First-principles data

Ti4GaC2As [No. 187]
functional: r2SCAN
electron-phonon resistivity at 300 K: 33.8 uOhm cm

Ca3Cd2 [No. 164], at the lattice parameters of Ca3Ag2
functional: r2SCAN
electron-phonon resistivity at 300 K: 32.6 uOhm cm

CaPd2Sb [No. 166], at the lattice parameters of SrPd2Sb
functional: PBEsol
electron-phonon resistivity at 300 K: 28.3 uOhm cm

CaAlIn5 [No. 123]
functional: PBEsol
electron-phonon resistivity at 300 K: 15.1 uOhm cm